First-principles data

Me-amd/CoSi(100) (Co/Si-terminated), 1.56 nm² cell, Me-amd: N,N'-dimethylacetamidinate / optB88-vdW//rev-vdW-DF2 (remark: not checked against measurements; at best metastable in rev-vdW-DF2; a forced packing, past saturation) / coverage-dependent average formation energy per adsorbate, θ = 4.5 nm⁻², relative to CH4, NH3 and H2 in the gas phase: 3.53 eV
amorphous SiOCN containing 11 atomic percent hydrogen (modeled as Si40O40N18C10H14), reaction Si-N + H2O → Si-OH + H-N of one molecule with one Si-N bond, at one 1.72 Å bond picked as typical, with the attacked Si bonded to 2 O and 2 N, and the leaving N to 3 Si at angles of 122° and 127° to the bond / rev-vdW-DF2 on r2SCAN+rVV10 geometries (remark: not checked against measurements; the glass is a bond-switching model) / energy of the pre-reaction complex relative to the gas-phase molecule and the bare glass: -0.23 eV
W(110) with Pt in a quarter of its top layer / PBEsol (remark: the added element's arrangement is assumed) / work function Φ: 4.87 eV
B–O scission in [B(OH)3-OH]⁻(aq) by HF(aq), 3 further explicit waters, etchant at 1 mol/L, dissociative path / ωB97M-V/C-PCM//B3LYP-D4 (remark: this method missed its lab check) / effective activation Gibbs energy at 25 °C (maximum rise above the lowest preceding minimum, reactants included): 31.1 kJ/mol / log10 of the Eyring rate constant per bond (s⁻¹) at 25 °C and 1 M etchant: 7.3
V_Sn defect in a suspended 1T-SnS2 monolayer / r2SCAN+rVV10 + SOC (remark: the same atoms are lower as another defect; one charge is never the lowest in HSE06 (negative U); such values missed their lab check) / (+1/+2) thermodynamic transition level above the valence band edge: 0.15 eV / (+1/+2) thermodynamic transition level below the conduction band edge: 1.81 eV / (+2/+1) charge transition level relative to the vacuum level: -6.96 eV / (0/+1) thermodynamic transition level above the valence band edge: 0.35 eV / (0/+1) thermodynamic transition level below the conduction band edge: 1.60 eV / (+1/0) charge transition level relative to the vacuum level: -6.76 eV
reaction AlH2* + CuCl* → AlH2Cl* + Cu* on Cu(111) / r2SCAN+rVV10//rev-vdW-DF2 (remark: this method puts whole depositions too far uphill) / reaction energy for separately adsorbed reactants and products: -0.35 eV
freestanding (101)-oriented HfO2 thin film 8 cation layers thick, cut from the ferroelectric orthorhombic Pca2_1 phase, polar axis c, with 1 × (O replaced by 2 Cl) on each face per 36 Å² cell, faces named by its polarization as cut / one-shot HSE06 on r2SCAN+rVV10 orbitals and geometries (remark: not checked against measurements) / bulk energy difference ΔE, parent phase minus monoclinic (P21/c) phase: 71.9 meV per cation
HF on hydroxylated α-Al2O3(0001) (5.1 terminal OH, 5.1 bridging OH per nm²), coverage 0.73 per nm², reacted: split into F (on Al) and OH2 (with OH from the surface, unbound), 1 F-H bond opened / r2SCAN+rVV10 (remark: not checked against measurements; other products may be lower) / adsorption energy of the reacted state relative to the gas-phase molecule (negative if exothermic): -1.48 eV
gas-phase dissociation InMe(NiPr2) → In(NiPr2) + CH3 / ωB97M-V//ωB97X-D3(BJ) (remark: not checked against measurements) / dissociation energy at 0 K: 0.77 eV
a parallel bilayer of CdBr2 on InSe sliding from AbbA BcA to AbbA CaB stacking, sites lettered from the bottom, anions in capitals, strained to a common lattice / LDA (remark: not checked against measurements; the LDA lacks long-range dispersion) / interlayer binding energy (in AbbA BcA stacking): 8.48 meV/Å²
MoN(CO)* → MoN* + CO* on the Mo/N-terminated β-Mo2N(001) surface / rev-vdW-DF2 (remark: the saddle is mainly another motion than the bond's breaking) / Mo-C bond length in the transition state (breaking bond): 3.27 Å / TS imaginary mode frequency with a frozen slab (absolute value): 73 cm^-1 / net Bader charge of the adsorbate at the transition state: -1.02 e / zero-point energy contribution to the forward activation barrier: -0.01 eV
InTaS2 in P-6m2, r2SCAN structure / r2SCAN + SOC / Sharvin conductance per unit area through the (0001) plane: 0.208 ×10¹⁵ S/m² / Sharvin conductance per unit area through the (10-10) plane: 0.381 ×10¹⁵ S/m² / Sharvin conductance per unit area through the (11-20) plane: 0.378 ×10¹⁵ S/m² / Sharvin conductance per unit area through the (10-11) plane: 0.383 ×10¹⁵ S/m²
the gas-phase reaction Sb(iBu)3 → Sb(iBu)2 + iBu / CCSD(T)//PBE0-D3(BJ) / BDE at 298 K: 242.0 kJ/mol
added Hf atom in a-Ru50Ta50, relaxed from the largest voids, mean over sites / RPBE on r2SCAN geometries (remark: the same calculation in r2SCAN missed its lab check; a learned potential made the glass; some hops end in hardly any well; single hops understate the barrier to diffusion) / Em of the easiest single hop: 1.72 eV
bond scission of adsorbed Ru(C2H5) that gives Ru(C2H4)* and H* on ruthenium (0001) / rev-vdW-DF2 (remark: this method puts whole depositions too far uphill) / reaction energy for separately adsorbed reactants and products: -0.35 eV
gas-phase ion-pair formation e⁻ + InH2(NEt2) → InH2⁻ + NEt2⁺ (rearranged) + e⁻ / CCSD(T)//ωB97X-D3(BJ) (remark: not checked against measurements) / thermochemical threshold at 0 K: 6.49 eV
pristine NiSi(010) in the Pnma setting with b as the smallest lattice parameter, Ga atom (bonded to 3 C, and to 2 Ni of the surface) of intact adsorbed GaEt3, coverage 0.89 per nm² / RPBE ΔSCF on r2SCAN+rVV10 geometries (remark: not checked against measurements; the thin slab distorts; the surface is metastable, as it has a lower form; partly dissociated, with a bond stretched by over 18%; at best metastable, as a reacted form is lower) / core-level Ga 2p3/2 binding-energy shift (relative to Ga bonded to 3 C in gaseous GaEt3, after adding the adsorbate-free surface's work function): -1.91 eV
amorphous In-Zn oxide (In:Zn = 5:1), O atom (bonded to 3 In and 1 Zn; 3.55 Å from the defect) at an O vacancy holding two H (charge +2; as one H on metal and a hydroxyl; the missing O was bonded to 3 In; nearest metals In at 2.1 Å, In at 2.1 Å, In at 2.3 Å, In at 3.4 Å and In at 3.6 Å) / LAK on r2SCAN geometries (remark: such values missed their lab check; a learned potential made the glass; includes a lasting rearrangement of the glass) / ¹⁷O quadrupolar coupling constant C_Q: -0.72 MHz
a-HfAl2O5, one He atom, at one cell's bottleneck, in a ring of 4 Al, 2 Hf and 6 O atoms, centred 1.55 Å from the nearest atom of the undisturbed glass, closest contact He to O 2.06 Å, at the transition state / r2SCAN+rVV10 (remark: a learned potential made the glass) / Bader charge on He: -0.04 e / max. glass-atom displacement: 0.51 Å / strain energy stored in the glass: 0.42 eV
H_i in a-In-Ga-O (In:Ga = 3:1), 180-atom sample no. 7 / HISS (remark: a learned potential made the glass; not checked against measurements) / level depth EC − ε(+1/-1) with each charge at its own most stable site (charge -1 limited to the hydride form): -0.78 eV / thermodynamic (+1/-1) level measured downwards from the conduction band minimum, with the site optimized separately for each charge state: -0.55 eV
alpha-quartz SiO2 in P3221, As on Si's site next to Ga on Si's site, charge 0 / r²SCAN / atoms-in-molecules (AIM) charge of one oxygen atom 0.8 Å from the defect's center: -1.15 e / atoms-in-molecules (AIM) charge of one oxygen atom 2.3 Å from the defect's center: -1.48 e / atoms-in-molecules (AIM) charge of one oxygen atom 2.4 Å from the defect's center: -1.35 e / O QTAIM charge (single atom, 2.8 Å from the defect centre, lower-valued of 2 site types there): -1.49 e / Bader charge of one O atom 2.8 Å from the defect center (higher value of the 2 types at that distance): -1.36 e / atoms-in-molecules (AIM) charge of one oxygen atom 2.9 Å from the defect's center: -1.48 e
(110) NiAl with 9.7 F nm⁻² on its terrace, etch step *NiF + *F → NiF2(g) (the Ni is an adatom, and takes F from the terrace), 0.92 nm² cell / r2SCAN+rVV10 (remark: not checked against measurements; other bonds change too; the open-shell product is less sure) / ΔE_rxn (to separated products): 3.27 eV / E_des(product): 3.49 eV / desorption energy of the gas-phase product from its most stable adsorbed configuration found: 3.52 eV
the reaction SiF3I* → SiF3* + I* on Si/Ti-terminated C54-TiSi2(131) (axes a < b < c) / harmonic transition-state theory on rev-vdW-DF2 (remark: this method missed its lab check on barriers) / log10 of the rate constant of the forward reaction in s⁻¹ at 200 °C: 11.6 / log10 of the rate constant of the forward reaction in s⁻¹ at 300 °C: 11.8 / log10 of the rate constant of the forward reaction in s⁻¹ at 400 °C: 12.0 / log₁₀(k_−1/s⁻¹), reverse step, per site with θ = 1 for each reacting adsorbate, T = 300 °C: -4.3 / log10 of the fraction of gas-phase collisions with the surface that lead to reaction at 300 °C: 0.0
ZnInGaO4 in R3m, No. 160, Ga-site Li, with the pure elements as reservoirs / r2SCAN with HSE06 band edges + a polaron self-interaction correction (remark: not checked against measurements) / E_form (EF at midgap): 3.32 eV / equilibrium charge state for a mid-gap Fermi level: -1 e